DFT results

Formula, Space group, Functional, Modulus of elasticity in shear [GPa], Elastic modulus [GPa], experiment
AlCo₂Pa, Fm-3m, r2SCAN, 58, 154, -
CdNi₂MnSb₂, I-42d, r2SCAN, 43, 112, -
Lu5Se6S2, P4332, r2SCAN+rVV10, 26, 64, -
AlFe₁₃, P4/mmm, r2SCAN, 62, 167, -
Rh3In5GaTe, Fmm2, r2SCAN, 40, 106, -
Sc₂Sr₃O₆, I4/mmm, r2SCAN, 55, 141, -
AuAgPt₂IrNi₂, Cmmm, r2SCAN+rVV10, 72, 193, -
arsenic(III) selenide, R3, r2SCAN+rVV10, 7, 19, "As2Se3 (amorphous): shear modulus 7 GPa (solid-like (unrelaxed) modulus of the glass), Young's modulus 17.39 GPa"
InScI₆, Pnnm, r2SCAN, 3, 9, -
Ca2La3N4, C2/m, r2SCAN, 49, 122, -
Sc₃KAs₂Te₂, R-3m, r2SCAN, 34, 85, -
Pt₃Ir₃Ni₂, P4/mmm, r2SCAN, 141, 363, -